With HISS, we obtain for hexagonal SrCu3Si2(10-10) [P6_3/mmc, #194] (film 10.4 angstroms in thickness) a workfunction of 3.9 eV.

Calculations on the (010) surface of Hf6VZn5 [Cmmm] (13.9 Å film) with DFT (PBEsol) yield a workfunction of 4.2 eV.

Calculations on the point defect Pb_Si in tetragonal Sr5Ge2Si [I4/mcm, #140] (sublattice concentration 1/4) with PET-OMAD-S (machine-learned potential) yield a substitution energy of -0.8 eV.

Calculations on tetragonal In4AlSb5(100) [I-4m2, #119] (film 6.9 angstroms in thickness) with DFT-LDA (remark: doubtful: it includes the strain energy of another functional's geometry) yield a specific surface energy of 0.6 J/m².

Calculations on the point defect V_Zn^{×} in cubic WFe4Zn [F-43m, #216] (24-site supercell, all Δμ = 0 relative to the elemental phases) with DFT (PBEsol) yield a formation energy E_f of 2.4 eV.

When PdSi (Pnma) is measured, the formation enthalpy is -57.7 kJ/mol (298 K). Calculations on MnP-type PdSi with MACE-MPA-0 (machine-learned potential) yield an E_form of -0.6 eV atom⁻¹.

Calculations on monoclinic CuHgInTe3(010) [Cm, #8] (film 11.1 angstroms in thickness) with PET-OMat-S (machine-learned potential) yield a specific surface energy of 0.2 J/m².

With rVV10, we obtain for triclinic NiV2F12 [P-1, #2] a largest single-site spin moment (m_max) of 1.681 μB.

With r2SCAN meta-GGA, we obtain for tetragonal Ba2MoO4 [I4/mmm, #139] a DOS within ~0.4 eV of EF of 0.393 states/eV per atom.

With r2SCAN meta-GGA, we obtain for In3AlP2As2 [P3m1] a lattice parameter a of 4.155 Å and a length of lattice vector c of 13.72 Å.

Calculations on monoclinic Fe2Ti3O8 [C2/m, #12] with r2SCAN meta-GGA yield an E_form of -2.7 eV atom⁻¹.

Calculations on a (001) thin film of FeCoNi (approximately 11 Å thick, indexed in the ordered unit cell, with Cu on the outermost Fe sites) with HISS yield a largest single-site spin moment (m_max) of 3.256 μB.

With GLLB-SC, we obtain for hexagonal Sr5CaSe6 [P-62m, #189] a calculated energy band gap of 3.8 eV.

Calculations on tetragonal MgAl2S4 [I-42m, #121] with r2SCAN meta-GGA yield a single-crystal elastic constant C33 of 65.08 GPa, a single-crystal elastic constant C44 of 26.37 GPa and a Poisson's ratio νH in the Hill approximation of 0.287.

Calculations on the point defect V_Ni^{×} (site 3 of 3) in orthorhombic Ni5Si [Cmmm, #65] (36-atom simulation cell) with HSE06 hybrid DFT yield a DOS within ~0.4 eV of EF of 0.276 states/eV per atom, a spin polarization near the Fermi level of -8.62 % and a largest single-site spin moment (m_max) of 0.852 μB.

Calculations on monoclinic In4AlGaTe2Se4 [Cm, #8] with r2SCAN+D3(BJ) yield an E_form of -0.6 eV atom⁻¹.